Calculations on Mg on Si's site next to P on Si's site in beta-Si3N4 (P63/m) (charge 0, spin 1/2, about C1 symmetry, nucleus: P with 4 N at 1.57 to 1.69 Å, part of the defect, 3.56 Å from the atom with the most spin) with HSE06 yield a Voronoi spin population of the atom of 0.001 electrons and a d-orbital spin population in the atom's PAW sphere of 0.001 electrons.
With r²SCAN on HSE06 geometries, we obtain for iridium incorporated on the silicon sublattice in 4H-SiC (4H polytype, charge 0, spin 1/2, on the hexagonal site of Si, about Cs symmetry, nucleus: Ir with 4 C at 1.99 to 2.05 Å, part of the defect and with the most spin) a Voronoi spin population of the atom of 0.373 electrons.
With r²SCAN on HSE06 geometries, we obtain for Mn on Al's site in α-Al2O3 (R-3c) (charge 0, spin 2, about C1 symmetry, nucleus: O with 3 Al at 1.87 to 2.00 Å and 1 Mn at 1.88 Å, 1.88 Å from the atom with the most spin) a Voronoi spin population of the atom of 0.019 electrons.
With PBEsol on HSE06 geometries, we obtain for a defect pair of fluorine incorporated on the oxygen sublattice and a silicon-on-hafnium antisite defect in hafnon (HfSiO4) (charge +2, spin 1/2, about C1 symmetry, nucleus: Hf with 8 O at 2.05 to 2.56 Å, 2.15 Å from the atom with the most spin) a Voronoi spin population of the atom of -0.008 electrons.
With r²SCAN on HSE06 geometries, we obtain for a defect pair of platinum at a substitutional site and selenium at a substitutional site in Si (charge +1, spin 1/2, about C1 symmetry, nucleus: Si with 4 Si at 2.35 to 2.38 Å, 3.85 Å from the atom with the most spin) (remark: sensitive to the k-mesh) a Voronoi spin population of the atom of 0.037 electrons.
With r²SCAN on HSE06 geometries, we obtain for a defect pair of the indium vacancy and hydrogen at an interstitial site in InP (charge -1, spin 1/2, about Cs symmetry, nucleus: In with 4 P at 2.53 to 2.59 Å, 6.41 Å from the atom with the most spin, mean of 2 alike) a Voronoi spin population of the atom of 0.007 electrons.
With HSE06, we obtain for a defect pair of strontium incorporated on the lanthanum sublattice and yttrium incorporated on the lanthanum sublattice in A-La2O3 (charge 0, spin 1/2, about C1 symmetry, nucleus: Y with 6 O at 2.21 to 2.47 Å, part of the defect, 2.42 Å from the atom with the most spin) (remark: a lower, rearranged state exists) a Voronoi spin population of the atom of -0.015 electrons, a l = 0 projected spin population in the atom's PAW sphere of -0.002 electrons, a PAW-sphere p spin population of the atom of -0.007 electrons, a d-orbital spin population in the atom's PAW sphere of -0.015 electrons and an atomic f spin population ρf (PAW sphere) of 0.001 electrons.
Calculations on a defect pair of scandium incorporated on the gallium sublattice and the gallium vacancy in GaN (charge -2, spin 1/2, about C1 symmetry, nucleus: Sc with 4 N at 1.94 to 2.17 Å, part of the defect, 4.59 Å from the atom with the most spin) with PBEsol on HSE06 geometries yield a Voronoi spin population of the atom of 0.002 electrons.
Calculations on a defect pair of aluminum incorporated on the hafnium sublattice and lutetium incorporated on the hafnium sublattice in baddeleyite-type HfO2 (charge -1, spin 1/2, about C1 symmetry, nucleus: Hf with 7 O at 2.07 to 2.21 Å, 3.17 Å from the atom with the most spin) with PBEsol on HSE06 geometries (remark: this charge is never the stable one) yield a Voronoi spin population of the atom of -0.003 electrons.
Calculations on a defect pair of sulfur incorporated on the oxygen sublattice and an oxygen interstitial in alpha-quartz SiO2 (charge +1, spin 1/2, about C1 symmetry, nucleus: S with 1 O at 1.57 Å and 1 Si at 2.17 Å, part of the defect and with the most spin) with DD-PBE0 on HSE06 geometries yield a Voronoi spin population of the atom of 0.711 electrons.
With r²SCAN on HSE06 geometries, we obtain for a defect pair of tantalum incorporated on the hafnium sublattice and hydrogen at an interstitial site in ordered Hf0.5Zr0.5O2 (Pc, no. 7) (polar orthorhombic phase, Hf and Zr in alternate (001) planes, charge -1, spin 1/2, about C1 symmetry, nucleus: Zr with 7 O at 2.03 to 2.27 Å, 3.42 Å from the atom with the most spin) a Voronoi spin population of the atom of 0.014 electrons.
Calculations on a defect pair of oxygen incorporated on the phosphorus sublattice and silicon incorporated on the gallium sublattice in GaP (charge +1, spin 1/2, about Cs symmetry, nucleus: Ga with 4 P at 2.36 to 2.37 Å, 3.78 Å from the atom with the most spin, mean of 2 alike) with r²SCAN on HSE06 geometries (remark: this charge is never the stable one) yield a Voronoi spin population of the atom of 0.015 electrons.
With PBEsol on HSE06 geometries, we obtain for Ti on Mg's site next to interstitial H in MgO (Fm-3m) (charge 0, spin 1/2, about Cs symmetry, nucleus: Ti with 1 H at 1.62 Å and 6 O at 2.15 to 2.18 Å, part of the defect and with the most spin) a Voronoi spin population of the atom of 0.842 electrons.
Calculations on manganese incorporated on the titanium sublattice in anatase (TiO2) (charge -1, spin 2, about D2d symmetry, nucleus: Ti with 6 O at 1.92 to 2.02 Å, 3.02 Å from the atom with the most spin, mean of 4 alike) with DD-PBE0 on HSE06 geometries yield a Voronoi spin population of the atom of 0.012 electrons.
With HSE06, we obtain for copper at a substitutional site in Ge (at the measured lattice, charge 0, spin 1/2, about Cs symmetry, nucleus: Ge with 4 Ge at 2.44 to 2.45 Å, 3.96 Å from the atom with the most spin, mean of 2 alike) (remark: probably depends on the cell's size; sensitive to the k-mesh) a Voronoi spin population of the atom of 0.016 electrons, a l = 0 projected spin population in the atom's PAW sphere of 0.001 electrons and a PAW-sphere p spin population of the atom of 0.009 electrons.
With r²SCAN on HSE06 geometries, we obtain for a defect pair of aluminum at a substitutional site and oxygen at a substitutional site in cubic diamond (C) (charge -2, spin 1/2, about C1 symmetry, nucleus: C with 3 C at 1.47 to 1.54 Å and 1 Al at 2.21 Å, 2.92 Å from the atom with the most spin) a Voronoi spin population of the atom of 0.040 electrons.
Calculations on a defect pair of nitrogen incorporated on the oxygen sublattice and tantalum incorporated on the zirconium sublattice in monoclinic ZrO2 (charge +1, spin 1/2, on the O site with 3 Zr at a mean 2.09 Å, about C1 symmetry, nucleus: Ta with 6 O at 1.93 to 2.20 Å and 1 N at 2.03 Å, part of the defect, 2.03 Å from the atom with the most spin) with r²SCAN on HSE06 geometries (remark: this charge is never the stable one) yield a Voronoi spin population of the atom of -0.017 electrons.